Crystal  Case  Method  Remark  Segregation energy from a substitutional site in bulk CuAl2 (negative if bound) (most stable site) [eV]
CuAl2 (θ phase) (211) twin boundary with Ge on Al sites  Γ = 1/0.74 atoms/nm²  GGA-PBEsol  not checked against measurements  0.00